InCrF6 [R-3]
functional: r2SCAN
cell volume per atom: 13.0 A^3/atom

Cr3Mn2 [I4/mmm], (102) surface
functional: r2SCAN+rVV10
γ_surf: 2.43 J/m2

Y2IrAuBi2 [P-4m2]
functional: r2SCAN+D4
magnetic moment per atom: 0.00 μB/atom

Ag5BiSeS3 [P21]
functional: r2SCAN+rVV10
cell volume per atom: 21.0 A^3/atom